r²SCAN run on Ti4GeSb7 [Pm, #6] finished: 3d-projected local density of states at the Fermi level per eV per titanium atom = 0.71, 4s-projected local density of states at the Fermi level per eV per germanium atom = 0.040, 4p-projected local density of states at the Fermi level per eV per germanium atom = 0.11, 5s-projected local density of states at the Fermi level per eV per antimony atom = 0.018, 5p-projected local density of states at the Fermi level per eV per antimony atom = 0.14
r²SCAN run on Y4O [Pm-3m, #221] finished: unscreened Drude plasma energy = 2.24 eV, lowest-energy plasmon = 11.89 eV, localized surface plasmon resonance quality factor −ε_1/ε_2 at 633 nm = 0.05, total solar absorptance of an opaque surface = 46 %, visible light transmittance of a 10 nm film = 33 %, average imaginary part of the interband relative permittivity (800–2500 nm) = 30
r²SCAN+rVV10 run on C17H14O3 [P-1, #2] finished: mean atomic volume = 9.0 Å3/atom
r²SCAN run on In4Ag3Ba [P4/mmm, #123] finished: imaginary part of the dielectric constant due to interband transitions at 0.5 eV = 48, imaginary part of the dielectric constant due to interband transitions at 0.75 eV = 41, imaginary part of the dielectric constant due to interband transitions at 1 eV = 43, imaginary part of the dielectric constant due to interband transitions at 1.25 eV = 40, imaginary part of the dielectric constant due to interband transitions at 1.5 eV = 32, imaginary part of the dielectric constant due to interband transitions at 2 eV = 9.4
r²SCAN+rVV10 run on Sb2Po2Se [R-3m, #166] finished: real part ε_1 of the complex permittivity for 633 nm light = -1.3, imaginary dielectric function ε_2(633 nm) = 63
r²SCAN run on OsAgBa2O6 [I4/m, #87] finished: average Bader volume per Ag atom = 16.2 Å³, average Bader volume per Ba atom = 22.8 Å³, average Bader volume per Os atom = 9.3 Å³, average Bader volume per O atom = 12.9 Å³
r²SCAN+rVV10 run on Cs2Te2 [Pbam, #55] finished: cesium electric field gradient (V_zz) = 5.36 ×10²¹ V/m², electric field gradient asymmetry η at the cesium nucleus = 0.62, magnitude of e²qQ/h at the Cs site = 0.445 MHz, frequency of the uppermost Cs NQR line = 0.091 MHz, tellurium electric field gradient (V_zz) = 83.9 ×10²¹ V/m², electric field gradient asymmetry η at the tellurium nucleus = 0.05
r²SCAN run on MnAu4 [Immm] finished: imaginary part of the dielectric constant due to interband transitions at 3 eV = 12, imaginary part of the dielectric constant due to interband transitions at 5 eV = 5.3
r²SCAN run on caesium hydrogen monofluorophosphate [P-1, #2] finished: band-gap shift per unit pressure = 205 meV/GPa, theoretical V(dE_g/dV) = -3.20 eV, theoretical volume deformation potential of the minimum direct band gap = -3.20 eV, bulk modulus = 15.6 GPa
r²SCAN run on Al3Zr5Sc [P6_3/mcm, #193] finished: enthalpy of formation = -0.38 eV atom⁻¹
r²SCAN+rVV10 run on Sn2GeSe3 [Immm] finished: mean atomic volume = 25.1 Å3/atom
r²SCAN run on AlCr8Ta3 [P3m1, #156] finished: aluminum electric field gradient (V_zz) = 0.01 ×10²¹ V/m²
r²SCAN with spin–orbit coupling run on RbGeSbBr6 [P312, #149] finished: VB spin splitting = 39 meV, spin-splitting energy ΔE (CB) = 10 meV, coefficient α of the linear-in-k spin splitting in the conduction band = 0.24 eV Å
r²SCAN+rVV10 run on C8H7NS [P2_1, #4] finished: nitrogen electric field gradient (V_zz) = -7.10 ×10²¹ V/m², electric field gradient asymmetry η at the nitrogen nucleus = 0.65, magnitude of e²qQ/h at the N site = 3.51 MHz, frequency of the uppermost N NQR line = 3.20 MHz, sulfur electric field gradient (V_zz) = -25.2 ×10²¹ V/m², electric field gradient asymmetry η at the sulfur nucleus = 0.79
r²SCAN+U+rVV10 run on CuBr2 [C2/m] finished: copper electric field gradient (V_zz) = -9.87 ×10²¹ V/m², electric field gradient asymmetry η at the copper nucleus = 0.02, magnitude of e²qQ/h at the Cu site = 52.5 MHz, frequency of the uppermost Cu NQR line = 26.3 MHz, bromine electric field gradient (V_zz) = -25.6 ×10²¹ V/m², electric field gradient asymmetry η at the bromine nucleus = 0.22
r²SCAN run on TlBiC2O6 [C2/c, #15] finished: theoretical band gap = 4.26 eV